First-principles data

compound; case; theory; remark; result
In-Ga-Zn oxide (amorphous, 2:1:1 metal atomic ratio); "In atom (bonded to 6 O; 3.44 Å from the defect) at an O vacancy with one H 3.7 Å away (charge -1; as H on metal; the missing O was bonded to 1 In, 1 Ga and 1 Zn; the metals nearest to the vacant site are In at 2.2 Å, In at 2.6 Å, Ga at 3.3 Å, Zn at 3.6 Å and Ga at 3.8 Å)"; LAK on r²SCAN geometries; "such values missed their lab check, which had only other elements; a learned potential made the glass; it may ionize in a larger cell; metals trap two of the electrons, and in HSE06 such forms are almost never as stable as charge +1; includes a lasting rearrangement of the glass"; QCC C_Q for In-115 -135 MHz
amorphous In-Ga mixed oxide with a molar In-to-Ga ratio of 1:2; Ga atom (bonded to 4 O at 1.82 to 1.88 Å) (the lower in coupling of 2 such), defect-free, quenched sample 8; HSE06 on r²SCAN geometries; "such values missed their lab check; a learned potential made the glass"; ⁷¹Ga QCC (C_Q) 12.9 MHz
P63mc InN containing 2.0×10²¹ cm⁻³ of O_N substitutional defects (6.25% of N sites); periodic array of neutral dopants, at the undoped r2SCAN lattice, no spin-orbit coupling; r2SCAN; not checked against measurements; "Fermi level relative to the conduction band minimum in the rigid-band model of the undoped host with the same number of electrons 2.065 eV; density of states at EF with the host bands unperturbed and EF shifted to give the same electron concentration 3e+21 per eV per cm³"
monoclinic HfO2; S–Al defect pair (S_O–Al_Hf), charge 0, spin 1/2, on the O site with 3 Hf at a mean 2.08 Å, about C1 symmetry, nucleus: O with 3 Hf at 2.09 to 2.12 Å, 3.04 Å from the atom with the most spin; r²SCAN on HSE06 geometries; "this charge is never the stable one; in a test radical the isotropic part was over 25% off the all-electron value"; "Fermi contact hyperfine coupling a_iso of ¹⁷O -6.02 MHz; electron–nuclear dipolar coupling constant T for ¹⁷O (A∥ = A_iso + 2T) -3.48 MHz"
near-interface Si vacancy in Si2N2O/Si(001); 0.9 Å into the Si from interface 2, at a site bonded to 1 N + 1 O + 2 Si; HISS; "one site in one model; one charge is only metastable; its rebonding leaves an atom further out short of a bond; the same calculation in HSE06 missed its lab check"; (+2/+1) charge transition level above the Si VBM -0.03 eV
Ag in place of one Si atom in the top plane of the Mo/Si-terminated tetragonal MoSi2(110) surface; -; RPBE on rescaled rev-vdW-DF2 geometries; "the same calculation in rev-vdW-DF2 missed its lab check on pure metals; reference state: run without spin, though it may be magnetic"; E_segr from a like site at 4.5 Å depth to this site (negative if exothermic) -2.53 eV
SiH3N(CH3)2* → SiH2N(CH3)2* + H* on tetragonal WSi2(112), Si-terminated, 4.0 N(CH3)2 nm⁻² precoverage; 1.24 nm² cell; RPBE//rev-vdW-DF2; -; ETS − E(gas-phase reactant) 2.44 eV
the aqueous cleavage of the Si-O bond of Si(OH)3-OSi(OH)2F (a cluster model of SiO2) by OH⁻; 3 further explicit waters, etchant at 1 mol/L, associative path; ωB97M-V/C-PCM//B3LYP-D4; this method missed its lab check; "Δ‡G at 25 °C (greatest increase from the reactants or any preceding local minimum) 73.1 kJ mol⁻¹; log10 of the Eyring rate constant per bond (s⁻¹) at 25 °C and 1 M etchant 0.0"